| crystal | space group | case | theory | remark | result |
|---|---|---|---|---|---|
| BiSb3O8 | C2 | +2% (001) biaxial strain | DFT (PBEsol) | - | lowest zone-center optical phonon frequency (negative if imaginary) 51.99 cm^-1; average high-frequency dielectric constant 5.617; direction-averaged n(0) 2.370 |
| Rh2Sn3Pb | Fmm2 | - | HSE06 hybrid DFT | - | lowest zone-center optical phonon frequency (negative if imaginary) 85.72 cm^-1 |
| Mg2ZnHg3Se3Te3 | Cm | - | DFT (PBEsol) | - | lowest zone-center optical phonon frequency (negative if imaginary) 25.60 cm^-1 |
| CuInCl4 | I-4 | - | DFT (PBEsol) | - | lowest zone-center optical phonon frequency (negative if imaginary) 48.56 cm^-1 |
| Ti2TaW5 | C2/m | +3% (001) biaxial strain | PET-OMAD-S (machine-learned potential) | - | lowest zone-center optical phonon frequency (negative if imaginary) 111.7 cm^-1 |
| Mg2Cd2Hg2TeS5 | C2 | - | r2SCAN meta-GGA | - | lowest zone-center optical phonon frequency (negative if imaginary) 18.27 cm^-1 |
| ordered LiBa0.5Ca0.5Sb | P-3m1 | - | HSE06 hybrid DFT | - | lowest zone-center optical phonon frequency (negative if imaginary) 71.03 cm^-1 |
| ordered Cd0.5Zn0.5S0.25Te0.75 | Pm | - | DFT (PBEsol) | - | lowest zone-center optical phonon frequency (negative if imaginary) 21.67 cm^-1 |
| Hf2VMo2 | R-3m | - | PET-MAD-S 1.6 (machine-learned potential) | - | lowest zone-center optical phonon frequency (negative if imaginary) 121.7 cm^-1 |
| Cd2HgMnS4 | R3m | - | PET-OMat-S (machine-learned potential) | not the ground state | lowest zone-center optical phonon frequency (negative if imaginary) 24.78 cm^-1 |
| ordered YSc0.5In0.5N2 | Cmmm | +1.2% (001) biaxial strain | DFT (PBEsol) | - | lowest zone-center optical phonon frequency (negative if imaginary) 68.67 cm^-1 |
| RbReCl6 | R-3 | -0.5% (10-10) biaxial strain | DFT (PBEsol) | - | lowest zone-center optical phonon frequency (negative if imaginary) 40.54 cm^-1 |
| Y2ScAlS6 | R3 | - | r²SCAN+D3(BJ) | - | lowest zone-center optical phonon frequency (negative if imaginary) 102.7 cm^-1; average high-frequency dielectric constant 6.492; direction-averaged n(0) 2.548; refractive index difference ne − no -0.009 |
| MgSe | R3m | +1.6% uniaxial strain along [1-100], other dimensions held | DFT (PBEsol) | - | lowest zone-center optical phonon frequency (negative if imaginary) 48.59 cm^-1 |
| Sr2HfO4 | Pbam | -1.5% biaxial strain in the (001) plane | PET-OMat-S (machine-learned potential) | - | lowest zone-center optical phonon frequency (negative if imaginary) 51.19 cm^-1 |
| Nb2Fe3Co | R-3m | - | DFT (PBEsol) | - | lowest zone-center optical phonon frequency (negative if imaginary) 83.53 cm^-1 |